compound & space group & system & theory & remark & surface energy γ [J/m2] & observed \\
\hline
PbCdTe$_2$ & #166 & (11-20) slab, d$_{slab}$ = 6.7 Å & PBE & - & 0.33 & - \\
Te & P3121 & (0001) surface, 8.0 Å film & SCAN & - & 0.63 & - \\
TiAl & #187 & (11-20) slab, d$_{slab}$ = 5.8 Å & PET-OMAD-S (machine-learned potential) & - & 1.65 & - \\
PbSiGe2 & P3m1 & (11-20) surface, 6.3 Å film & PBEsol & - & 0.70 & - \\
Au$_3$AgIn & #156 & (11-20) slab, d$_{slab}$ = 9.2 Å & LDA & doubtful: it includes the strain energy of another functional's geometry & 1.07 & - \\
LaFe$_2$P$_2$ & #139 & (101) slab, d$_{slab}$ = 10.7 Å & PBE & doubtful & 1.64 & - \\
WMoC & #18 & (001) slab, d$_{slab}$ = 18.1 Å & r²SCAN & - & 3.34 & - \\
FeCu$_3$ & #123 & (110) slab, d$_{slab}$ = 5.4 Å & EAM (force field) & - & 1.55 & - \\
B20 MnSi & P213 & (001) surface, 9.0 Å film & PET-OMat-S (machine-learned potential) & - & 2.07 & - \\
brookite TiO$_2$ & #61 & (010) slab, d$_{slab}$ = 4.6 Å & MACE-MPA-0 (machine-learned potential) & - & 0.56 & TiO2 (brookite, Pbca): mean surface energy 1 J/m² (calorimetry) \\
La$_3$ScGe$_3$ & #187 & (11-20) slab, d$_{slab}$ = 11.7 Å & PW91 & doubtful: it includes the strain energy of another functional's geometry & 0.91 & - \\
Co$_2$PBr & #187 & (11-20) slab, d$_{slab}$ = 4.9 Å & PBEsol & doubtful: it includes the strain energy of another functional's geometry & 1.20 & - \\
orthorhombic NiGe & Pnma & (010) surface, 5.1 Å film & PET-OMat-S (machine-learned potential) & - & 1.33 & - \\
InBP2 & R3m & (11-20) surface, 7.4 Å film & RPBE & doubtful: it includes the strain energy of another functional's geometry & -0.07 & - \\
rock-salt TaC & Fm-3m & (001) surface, 17.9 Å film & PET-OMat-S (machine-learned potential) & - & 1.19 & TaC (phase not stated): mean surface energy 1.29 J/m² (1373 K) \\
SrMn$_2$As$_2$ & #164 & (11-20) slab, d$_{slab}$ = 4.0 Å & PBE & not the ground state; doubtful: it includes the strain energy of another functional's geometry & 0.63 & - \\
chalcopyrite AgGaS$_2$ & #122 & (110) slab, d$_{slab}$ = 6.1 Å & PET-OMat-S (machine-learned potential) & - & 0.35 & - \\
4H-Ag & P63/mmc & (0001) surface, 4.8 Å film & PBE & - & 0.73 & Ag (Fm-3m): mean surface energy 1.13 J/m² \\
AlBN$_2$ & #160 & (11-20) slab, d$_{slab}$ = 8.5 Å & rSCAN & doubtful: it includes the strain energy of another functional's geometry & 1.36 & - \\
ordered SrZr$_{0.5}$Ti$_{0.5}$O$_3$ & #87 & (100) slab, d$_{slab}$ = 5.7 Å & MACE-MPA-0 (machine-learned potential) & - & 0.76 & - \\
YScIn$_2$N$_4$ & #12 & (010) slab, d$_{slab}$ = 6.7 Å & PET-OMAD-S (machine-learned potential) & - & 1.94 & - \\
ScGaO$_3$ & #12 & (100) slab, d$_{slab}$ = 6.3 Å & PBEsol & - & 0.57 & - \\
CoCu$_3$ & #221 & (111) slab, d$_{slab}$ = 4.1 Å & revPBE & doubtful: it includes the strain energy of another functional's geometry & 1.64 & - \\
TaAsP & #12 & (100) slab, d$_{slab}$ = 12.1 Å & r²SCAN & - & 1.67 & - \\
Cd2As3I & C2/c & (001) surface, 11.7 Å film & revPBE & doubtful: it includes the strain energy of another functional's geometry & 0.42 & - \\
WC-type MoN & #187 & (11-20) slab, d$_{slab}$ = 7.2 Å & r²SCAN & doubtful: it includes the strain energy of another functional's geometry & 2.11 & - \\
α-cristobalite SiO2 & P43212 & (100) surface, 12.6 Å film & PBE+D3(BJ) & doubtful: it includes the strain energy of another functional's geometry & 2.07 & SiO2 (amorphous): mean surface energy 0.27 J/m² (surface enthalpy) \\
Ta$_2$Co & #140 & (101) slab, d$_{slab}$ = 7.6 Å & EAM (force field) & - & 2.27 & - \\
LaIrSi$_3$ & #107 & (100) slab, d$_{slab}$ = 8.6 Å & PBE & - & 1.22 & - \\
WP2 & C2/m & (100) surface, 3.7 Å film & PBE & - & 1.48 & - \\
t-LaNbO$_4$ & - & (001) slab, d$_{slab}$ = 8.8 Å & MACE-MPA-0 (machine-learned potential) & - & 0.69 & - \\
α-cristobalite GeO$_2$ & - & (001) slab, d$_{slab}$ = 5.5 Å & PET-MAD-S 1.6 (machine-learned potential) & - & 1.69 & - \\